Computed values

compound & case & method & remark & result \\
\hline
amorphous gallium zinc oxide with an atomic Ga:Zn ratio of 1:5 & Ga atom (bonded to 4 O; 3.80 Å from the defect) at an O vacancy (charge +2; the missing O was bonded to 4 Zn; nearest metals Zn at 2.4 Å, Zn at 2.5 Å, Zn at 2.5 Å, Zn at 2.7 Å and Zn at 3.6 Å) & HSE06 on r2SCAN geometries & such values missed their lab check; a learned potential made the glass & ⁷¹Ga C_Q 31.1 MHz \\
Ga$_2$O$_3$ (amorphous) & Ga atom (neighbours O at 1.85, 1.85 and 1.92 Å; H at 1.54 Å; nearest metal Ga at 2.97 Å; 1.54 Å from the defect) at interstitial H (charge -1; as H on metal; nearest metals Ga at 1.5 Å, Ga at 2.7 Å, Ga at 2.9 Å, Ga at 3.1 Å and Ga at 3.4 Å) & LAK on r2SCAN geometries & such values missed their lab check; a learned potential made the glass; usually not the lowest form at this charge & ⁷¹Ga C_Q -29.7 MHz; quadrupolar asymmetry 0.66 \\
amorphous InGaZnO4 (cooled at 270 K/ps) & Ga atom (bonded to 4 O; 3.21 Å from the defect) at interstitial H (charge -1; as a hydroxyl; nearest metals Zn at 2.5 Å, In at 2.5 Å, In at 2.7 Å, Zn at 2.7 Å and Zn at 2.8 Å) & r2SCAN meta-GGA & such values missed their lab check; a learned potential made the glass; the structure isn't a minimum in HSE06; it may ionize in a larger cell; metals trap two of the electrons, and in HSE06 such forms are almost never as stable as charge +1; includes a lasting rearrangement of the glass & ⁷¹Ga C_Q 19.6 MHz; quadrupolar asymmetry 0.50 \\
amorphous gallium zinc oxide with an atomic Ga:Zn ratio of 2:1 & Ga atom (bonded to 4 O; 3.60 Å from the defect) at an O vacancy holding one H (charge -1; as H on metal; the missing O was bonded to 2 Ga and 2 Zn; nearest metals Ga at 1.1 Å, Ga at 1.7 Å, Zn at 2.5 Å, Ga at 3.2 Å and Zn at 3.4 Å) & LAK on r2SCAN geometries & such values missed their lab check; a learned potential made the glass; metals trap two of the electrons, and in HSE06 such forms are almost never as stable as charge +1; includes a lasting rearrangement of the glass & ⁷¹Ga C_Q 20.9 MHz \\
amorphous oxide with a metal composition of In:Ga:Zn = 1:2:1 & Ga atom (bonded to 4 O; 2.83 Å from the defect) at an O vacancy (charge +2; the missing O was bonded to 3 Ga; nearest metals Ga at 2.5 Å, Ga at 2.6 Å, Ga at 2.8 Å, Zn at 3.5 Å and Ga at 3.6 Å) & LAK on r2SCAN geometries & such values missed their lab check; a learned potential made the glass; includes a lasting rearrangement of the glass & ⁷¹Ga C_Q 33.3 MHz \\
amorphous oxide with a metal composition of In:Ga:Zn = 2:2:1 & Ga atom (bonded to 4 O at 1.84 to 1.90 Å), non-defective cell, melt-quench realization 8 & r2SCAN with semicore states & such values missed their lab check; a learned potential made the glass; the sign means little, as η is near 1 & ⁷¹Ga C_Q 10.9 MHz \\
amorphous indium gallium oxide with an atomic In:Ga ratio of 1:1 & Ga atom (bonded to 5 O; 3.79 Å from the defect) at an O vacancy (charge 0; the missing O was bonded to 1 In and 2 Ga; nearest metals Ga at 1.6 Å, In at 1.6 Å, Ga at 2.7 Å, Ga at 3.0 Å and In at 3.2 Å) & LAK on r2SCAN geometries & such values missed their lab check; a learned potential made the glass & ⁷¹Ga C_Q -14.2 MHz \\
amorphous oxide with a metal composition of In:Ga:Zn = 2:3:1 & Ga atom (bonded to 4 O; to 5 O without the defect; 3.26 Å from the defect) at interstitial H (charge +1; as a hydroxyl; nearest metals Ga at 2.6 Å, Zn at 2.6 Å, Ga at 2.6 Å, Ga at 2.9 Å and Ga at 3.3 Å) & r2SCAN meta-GGA & such values missed their lab check; a learned potential made the glass & ⁷¹Ga C_Q 17.0 MHz; quadrupolar asymmetry 0.47 \\
amorphous In-Ga-Zn oxide (In:Ga:Zn = 5:1:6) & Ga atom (bonded to 4 O; 3.58 Å from the defect) at interstitial H (charge -1; as H on metal; nearest metals Ga at 1.6 Å, Ga at 2.4 Å, Zn at 2.4 Å, Zn at 2.9 Å and In at 3.2 Å) & LAK on r2SCAN geometries & such values missed their lab check; a learned potential made the glass; usually not the lowest form at this charge & ⁷¹Ga C_Q 15.1 MHz \\
amorphous gallium zinc oxide with an atomic Ga:Zn ratio of 1:2 & Ga atom (with a share of the trapped electrons; neighbours O at 1.90, 1.92 and 1.94 Å; nearest metal Ga at 2.55 Å; 2.93 Å from the defect) at interstitial H (charge -1; as a hydroxyl; nearest metals Zn at 2.5 Å, Zn at 2.7 Å, Zn at 2.8 Å, Ga at 2.9 Å and Ga at 3.0 Å) & r2SCAN meta-GGA & such values missed their lab check; a learned potential made the glass; it may ionize in a larger cell; metals trap two of the electrons, and in HSE06 such forms are almost never as stable as charge +1 & ⁷¹Ga C_Q -15.7 MHz; quadrupolar asymmetry 0.53 \\
amorphous oxide with a metal composition of In:Ga:Zn = 2:1:1 & Ga atom (bonded to 5 O at 1.86 to 2.03 Å), non-defective cell, melt-quench realization 4 & r2SCAN meta-GGA & such values missed their lab check; a learned potential made the glass & ⁷¹Ga C_Q -6.3 MHz; quadrupolar asymmetry 0.45 \\
amorphous oxide with a metal composition of In:Ga:Zn = 1:3:2 & Ga atom (bonded to 4 O; 3.18 Å from the defect) at an O vacancy (charge 0; the missing O was bonded to 2 In and 1 Ga; nearest metals In at 1.6 Å, Ga at 1.9 Å, In at 2.0 Å, Ga at 3.2 Å and Ga at 3.2 Å) & LAK on r2SCAN geometries & such values missed their lab check; a learned potential made the glass; the sign means little, as η is near 1 & ⁷¹Ga C_Q 14.3 MHz \\